Task: estimate the DFT (PBEsol) result for Cu2Au6In (space group Immm).
Answer: E_form -0.06 eV/atom

Task: estimate the SevenNet-l3i5 (machine-learned potential) result for monoclinic Mn₂VS₄ (space group C2/m, no. 12).
Answer: volume per atom 17.2 Å³ per atom

Task: estimate the r²SCAN+SOC result for the neutral point defect Ga(As) (next to 4 Al and 2 Ga) in triclinic GaAl₆P₃As₄ (space group P1̄, no. 2) (vs. pure elements, 28 atoms/cell) (remark: doubtful: it includes the strain energy of another functional's geometry).
Answer: ΔEf 0.79 eV

Q: What does vdW-DF2 give for a (001) film of MoCo₂ (film thickness ca. 8 Å, {0001} surface in the underlying hexagonal setting, Al substitution at the outermost Co positions)?
A: The mean density of states in a window of roughly ±0.2 eV centred on EF is 1.037 states/eV per atom, the spin polarization near EF is -7.13 % and the maximum local spin moment is 0.436 μ_B.